We ran r²SCAN on Cs3KRb2O6 (Imm2) (-1.2% biaxial strain in the (001) plane) and found that its electron effective mass is 0.63 m_e. We ran PBEsol on Cs₃MoO₃H₃ (R3) (-1% strain applied along the [11̄00] axis) and found that its electron effective mass is 1.08 m_e. We ran SCAN on BaHfSe₃ (Amm2) and found that its electron effective mass is 0.23 m_e. When K₂YAsO₄ (P2/m) is calculated with r²SCAN (remark: doubtful), the electron effective mass is 0.57 m_e.